DFT results

At the DFT (PBEsol) level, S_Si substitutional defect at the coincidence-site interface of tetragonal-phase WSi₂(110) and Ta-terminated WC-structured TaN(0001) (one solute atom per 0.71 nm², matched at 4:9 surface cells, rotated by 0.2°, TaN strained by 3.1% and 2.3%) (remark: the same calculation in r2SCAN missed its lab check; an idealized interface, with no sites tried inside the TaN; the conductor would break within itself first) shows a Δ(2γ_int) per solute atom in the Rice-Wang model, solute on the TaN fracture surface (negative = embrittling) of -3.07 eV.

According to DFT (PBEsol), interstitial F at the coincidence interface of tetragonal MoSi2(110) with Ta-terminated WC-type TaN(0001) (one solute atom per 0.71 nm², matched at 4:9 surface cells, rotated by 0.1°, TaN strained by 2.8% and 2.5%) (remark: the same calculation in r2SCAN missed its lab check; an idealized interface, with no sites tried inside the TaN; the conductor would break within itself first) has a Δ(2γ_int) per solute atom in the Rice-Wang model, solute on the MoSi₂ fracture surface (negative = embrittling) of -2.38 eV.

At the RPBE level, Ta solute at the Σ3 (112)[1-10] STGB in fcc Cu (one solute atom per 0.63 nm²) (remark: only its sign in r2SCAN was checked against measurements) shows a Rice-Wang ΔW_sep per solute, no solute migration to a better surface site after cleavage (< 0 embrittling) of 0.82 eV.

According to DFT (PBEsol), Ge at the Σ5 (210)[001] symmetric tilt grain boundary in bcc Mo (one solute atom per 0.89 nm²) (remark: only its sign in r2SCAN was checked against measurements) has a Rice-Wang change in work of separation per solute atom, solute at its most stable site on either fracture surface (negative if embrittling) of -1.22 eV.

At the rev-vdW-DF2 level, interfacial Si in the Ir(111)/two-layer graphene coincidence supercell (one solute atom per 0.83 nm², matched at 13:16 surface cells, rotated by 13.9°, graphene strained by -0.5% and -0.5%) (remark: the same calculation in r2SCAN missed its lab check; an idealized interface, with no sites tried inside the graphene) shows a change in work of separation per solute atom (Rice-Wang model, solute left on the graphene surface, negative for embrittlement) of 5.04 eV.

At the RPBE level, interstitial N at the (110) twin boundary in NiSi with the MnP structure (one solute atom per 0.68 nm²) (remark: not checked against measurements; the fracture surfaces are metastable) shows a Rice-Wang change in work of separation per solute atom, solute at its most stable site on either fracture surface (negative if embrittling) of -2.04 eV.

According to RPBE, Al substituting for Co at the coincidence interface of Si-terminated CoSi2(111) with β-Si3N4(0001) (one solute atom per 0.49 nm², matched at 4:1 surface cells, rotated by 0°, Si3N4 strained by -1.2% and -1.2%) (remark: the same calculation in r2SCAN missed its lab check; an idealized interface, with no sites tried inside the Si3N4; the fracture surfaces are metastable) has a Δ(2γ_int) per solute atom in the Rice-Wang model, solute on the CoSi₂ fracture surface (negative = embrittling) of -0.37 eV.

At the DFT (r2SCAN) level, hcp Ru (10-11)[1-210] symmetric tilt grain boundary containing In (one solute atom per 0.66 nm²) (remark: only its sign was checked against measurements) shows a Rice-Wang change in work of separation per solute atom, solute at its most stable site on either fracture surface (negative if embrittling) of -2.29 eV and a change in ideal work of separation per area, solute in its most stable free-surface site on either side of -0.56 J m⁻².

At the DFT (PBEsol) level, B in an interstitial site at the commensurate RuAl(110)/3C-SiC(111) interface with Si termination on the SiC side (one solute atom per 1.64 nm², matched at 13:20 surface cells, rotated by 16.1°, SiC strained by 0.8% and -1.3%) (remark: the same calculation in r2SCAN missed its lab check; an idealized interface, with no sites tried inside the SiC; a lower, rearranged form isn't counted) shows a Δ(2γ_int) per solute atom in the Rice-Wang model, solute on the RuAl fracture surface (negative = embrittling) of 0.42 eV.

According to DFT (PBEsol), interstitial B at the Σ5 (210)[001] symmetric tilt grain boundary in fluorite NiSi2 (one solute atom per 1.30 nm²) (remark: not checked against measurements; the fracture surfaces are metastable; the cut leaves faces that lie above the crystal's plain ones) has a Rice-Wang ΔW_sep per solute, no solute migration to a better surface site after cleavage (< 0 embrittling) of 0.29 eV.

According to DFT (r2SCAN), B at an interstitial site of the Σ5 (210)[001] symmetrical tilt boundary in CsCl-structured RuAl (one solute atom per 1.19 nm²) (remark: not checked against measurements; the host has moments that may be an artifact) has a Rice-Wang ΔW_sep per solute, no solute migration to a better surface site after cleavage (< 0 embrittling) of -0.19 eV, a solute-induced change in work of separation, without solute migration to a more stable surface site of -0.03 J m⁻² and a free surface segregation energy of an interstitial solute relative to bulk RuAl, solute left in place on cleaving (< 0 when bound) of -1.39 eV.

At the RPBE level, N at the coincidence interface of Mo(001) with TiN(001) (one solute atom per 0.79 nm², matched at 8:9 surface cells, rotated by 45°, TiN strained by -0.7% and -0.7%) (remark: the same calculation in r2SCAN missed its lab check; an idealized interface, with no sites tried inside the TiN) shows a Δ(2γ_int) per solute atom in the Rice-Wang model, solute on the TiN fracture surface (negative = embrittling) of 2.05 eV.

According to RPBE, F interstitial segregant at the (114)[1-10] symmetrical tilt grain boundary in C11b-type MoSi₂ (one solute atom per 0.81 nm²) (remark: not checked against measurements; the fracture surfaces are metastable) has a Rice-Wang ΔW_sep per solute, no solute migration to a better surface site after cleavage (< 0 embrittling) of -2.77 eV.

According to DFT (r2SCAN), an interstitial H atom at the TiN(111)/C54-TiSi₂(001) coincidence interface with Ti termination on the TiN side (one solute atom per 1.38 nm², matched at 7:19 surface cells, rotated by 4.2°, TiN strained by -3.1% and -3.6%, with a the shortest axis and c the longest) (remark: this method missed its lab check; an idealized interface, with no sites tried inside the TiN; may not be fully relaxed; the host has moments that may be an artifact; the interface was relaxed in a higher electronic state; the conductor would break within itself first) has a Δ(2γ_int) per solute atom in the Rice-Wang model, solute on the TiN fracture surface (negative = embrittling) of -0.76 eV and a solute-induced change in the work of separation per unit area, with the solute left on the TiN fracture surface of -0.09 J m⁻².

According to RPBE, Cl_Ni at the NiAl(110)//Ru(0001) CSL interface (one solute atom per 0.93 nm², matched at 8:15 surface cells, rotated by 30°, Ru strained by -0.2% and -2.2%) (remark: the same calculation in r2SCAN missed its lab check; an idealized interface, with no sites tried inside the Ru; the conductor would break within itself first) has a change in ideal work of separation per segregant atom, Rice-Wang thermodynamic model, segregant on the Ru fracture surface (negative if embrittling) of -2.79 eV.

At the RPBE level, O at an interstitial site of the Σ5 (310)[001] symmetrical tilt boundary in CsCl-structured IrAl (one solute atom per 0.85 nm²) (remark: not checked against measurements) shows a Rice-Wang ΔW_sep per solute, no solute migration to a better surface site after cleavage (< 0 embrittling) of -0.22 eV.

According to DFT (PBEsol), Cl at the coincidence interface of Mo(110) with Si-terminated 3C-SiC(111) (one solute atom per 0.84 nm², matched at 6:5 surface cells, rotated by 19.5°, SiC strained by 2.3% and 0.2%) (remark: the same calculation in r2SCAN missed its lab check; an idealized interface, with no sites tried inside the SiC) has a change in ideal work of separation per segregant atom, Rice-Wang thermodynamic model, segregant on the Mo fracture surface (negative if embrittling) of -3.79 eV.

At the DFT (r2SCAN) level, Zr in place of Ni at the Σ = 9 (221) symmetric tilt grain boundary (tilt axis [1-10]) in CsCl-type NiAl (one solute atom per 0.74 nm²) (remark: not checked against measurements; a lower, rearranged form isn't counted; the cut leaves faces that lie above the crystal's plain ones) shows a Rice-Wang change in work of separation per solute atom, solute at its most stable site on either fracture surface (negative if embrittling) of -1.81 eV, a change in ideal work of separation per area, solute in its most stable free-surface site on either side of -0.39 J m⁻² and a solute segregation energy to the free surface of NiAl, substitutional bulk reference, most favourable site on either fracture surface (negative favours segregation) of -3.44 eV.

At the DFT (PBEsol) level, Si at the coincidence interface of Ir(111) with β-Si3N4(0001) (one solute atom per 1.60 nm², matched at 25:3 surface cells, rotated by 30°, Si3N4 strained by 3.2% and 3.2%) (remark: the same calculation in r2SCAN missed its lab check; an idealized interface, with no sites tried inside the Si3N4) shows a change in ideal work of separation per segregant atom, Rice-Wang thermodynamic model, segregant on the Ir fracture surface (negative if embrittling) of 0.19 eV.

According to DFT (PBEsol), interstitial fluorine at the (310)[001] Σ5 symmetric tilt grain boundary of fluorite CoSi₂ (one solute atom per 0.89 nm²) (remark: not checked against measurements; the fracture surfaces are metastable) has a Rice-Wang ΔW_sep per solute, no solute migration to a better surface site after cleavage (< 0 embrittling) of -2.34 eV.

According to RPBE+D4, Cl at the coincidence interface of Rh(111) with two sheets of graphene (one solute atom per 0.81 nm², matched at 13:16 surface cells, rotated by 13.9°, graphene strained by -1.6% and -1.6%) (remark: the same calculation in r2SCAN missed its lab check; an idealized interface, with no sites tried inside the graphene) has a change in work of separation per solute atom (Rice-Wang model, solute left on the graphene surface, negative for embrittlement) of 0.34 eV.

According to DFT (r2SCAN), Mg at the Σ11 (113)[1-10] symmetric tilt grain boundary in fcc Ir (one solute atom per 0.86 nm²) (remark: only its sign was checked against measurements) has a Rice-Wang change in work of separation per solute atom, solute at its most stable site on either fracture surface (negative if embrittling) of -1.13 eV and a change in ideal work of separation per area, solute in its most stable free-surface site on either side of -0.21 J m⁻².

According to RPBE, Cl solute at the Σ3 (112)[1-10] STGB in fcc Rh (one solute atom per 0.71 nm²) (remark: only its sign in r2SCAN was checked against measurements) has a Rice-Wang change in work of separation per solute atom, solute at its most stable site on either fracture surface (negative if embrittling) of -4.09 eV.

At the DFT (PBEsol) level, S substituting for Sc at the coincidence interface of Al3Sc(111) with Ti(0001) (one solute atom per 0.87 nm², matched at 1:4 surface cells, rotated by 0°, Ti strained by -1.6% and -1.6%) (remark: the same calculation in r2SCAN missed its lab check; an idealized interface, with no sites tried inside the Ti; the conductor would break within itself first) shows a change in ideal work of separation per segregant atom, Rice-Wang thermodynamic model, segregant on the Ti fracture surface (negative if embrittling) of -0.76 eV.

At the DFT (PBEsol) level, Ti at the coincidence interface of Ru(0001) with N-terminated wurtzite AlN(000-1) (one solute atom per 0.76 nm², matched at 4:3 surface cells, rotated by 30°, AlN strained by 0.5% and 0.5%) (remark: the same calculation in r2SCAN missed its lab check; an idealized interface, with no sites tried inside the AlN) shows a change in ideal work of separation per segregant atom, Rice-Wang thermodynamic model, segregant on the Ru fracture surface (negative if embrittling) of 1.41 eV.

According to DFT (PBEsol), interstitial O at the coincidence interface of tetragonal MoSi2(110) with Ti(0001) (one solute atom per 0.71 nm², matched at 4:9 surface cells, rotated by 0.1°, Ti strained by 2.8% and 2.5%) (remark: the same calculation in r2SCAN missed its lab check; an idealized interface, with no sites tried inside the Ti; the conductor would break within itself first) has a Δ(2γ_int) per solute atom in the Rice-Wang model, solute on the MoSi₂ fracture surface (negative = embrittling) of 1.20 eV.

According to DFT (PBEsol), interstitial N at the coincidence interface of B20 CoSi(001) with O-terminated α-quartz SiO2(0001) (one solute atom per 1.54 nm², matched at 8:7 surface cells, rotated by 0°, SiO2 strained by 2.9% and 1.8%) (remark: the same calculation in r2SCAN missed its lab check; an idealized interface, with no sites tried inside the SiO2; the partner has distorted; the host has moments that may be an artifact; the interface was relaxed in a higher electronic state; the conductor would break within itself first; the fracture surfaces are metastable; the bare oxygen-rich face may have a lower form) has a Δ(2γ_int) per solute atom in the Rice-Wang model, solute on the CoSi fracture surface (negative = embrittling) of -0.11 eV.

According to DFT (r2SCAN), Cl replacing Cu at the (101)[010] STGB in θ-CuAl₂ (one solute atom per 0.92 nm²) (remark: not checked against measurements; a lower structure of the clean boundary exists) has a Rice-Wang change in work of separation per solute atom, solute at its most stable site on either fracture surface (negative if embrittling) of -2.85 eV, a change in ideal work of separation per area, solute in its most stable free-surface site on either side of -0.50 J m⁻² and a solute segregation energy to the free surface of CuAl₂, substitutional bulk reference, most favourable site on either fracture surface (negative favours segregation) of -4.06 eV.

According to DFT (PBEsol), C segregant at the Ti-terminated Cu(111)/TiN(111) coincidence interface (one solute atom per 0.66 nm², matched at 4:3 surface cells, rotated by 30°, TiN strained by -2.4% and -2.4%) (remark: the same calculation in r2SCAN missed its lab check; an idealized interface, with no sites tried inside the TiN; the conductor would break within itself first) has a Δ(2γ_int) per solute atom in the Rice-Wang model, solute on the TiN fracture surface (negative = embrittling) of -0.16 eV.

According to DFT (r2SCAN), Cl substituting for Sc at the Σ5 (310)[001] symmetric tilt grain boundary in L12 Al3Sc (one solute atom per 1.06 nm²) (remark: not checked against measurements) has a Rice-Wang ΔW_sep per solute, no solute migration to a better surface site after cleavage (< 0 embrittling) of -2.72 eV, a solute-induced change in work of separation, without solute migration to a more stable surface site of -0.41 J m⁻² and a solute segregation energy to the free surface of Al₃Sc, substitutional bulk reference, no migration to another surface site after cleavage (negative favours segregation) of -4.68 eV.

At the DFT (r2SCAN) level, C_Si at the (114)[1-10] symmetric tilt grain boundary in C11b WSi₂ (one solute atom per 0.82 nm²) (remark: not checked against measurements) shows a Rice-Wang ΔW_sep per solute, no solute migration to a better surface site after cleavage (< 0 embrittling) of 0.75 eV, a solute-induced change in work of separation, without solute migration to a more stable surface site of 0.15 J m⁻² and a solute segregation energy to the free surface of WSi₂, substitutional bulk reference, no migration to another surface site after cleavage (negative favours segregation) of -1.78 eV.

According to DFT (r2SCAN), aluminum at the commensurate interface between Cu(111) and the Ta-terminated (0001) surface of trigonal Ta₂N (one solute atom per 0.72 nm², matched at 13:9 surface cells, rotated by 13.9°, Ta2N strained by -1.2% and -1.2%) (remark: this method missed its lab check; an idealized interface, with no sites tried inside the Ta2N; the conductor would break within itself first) has a Δ(2γ_int) per solute atom in the Rice-Wang model, solute on the Ta₂N fracture surface (negative = embrittling) of 0.68 eV and a solute-induced change in the work of separation per unit area, with the solute left on the Ta₂N fracture surface of 0.15 J m⁻².